| Formula | Symmetry | Theory | ΔE_f [eV/atom] | measured |
|---|---|---|---|---|
| ScVCo4Be2 | R-3m | DFT-PBE | -0.3 | - |
| Mg7Pd | C2/m | DFT (r2SCAN) | -0.2 | - |
| B2P3 | Cmc21 | r²SCAN+rVV10 | -0.4 | - |
| K2S2O7 | C2 | DFT-PBE | -1.6 | K2S2O7 (C2/c): formation enthalpy = -475.4 kcal/mol |
| FeAlF5 | C2/c | r²SCAN+U | -3.3 | - |
| Na2SrSbH | P4/mmm | hybrid DFT (HSE06) | -0.6 | - |
| MgZnBe4N4 | P-3m1 | HSEsol | -1.0 | - |
| VMnSb | P4/nmm | DFT (r2SCAN) | -0.2 | - |
| CuMg9O10 | C2/m | DFT (r2SCAN) | -2.7 | - |
| Li3TlO3 | P-31m | hybrid DFT (HSE06) | -1.4 | - |
| ThFe4As2 | P42/mnm | DFT (r2SCAN) | -0.4 | - |
| BaMo6S8 | R-3 | DFT-PBEsol | -1.0 | - |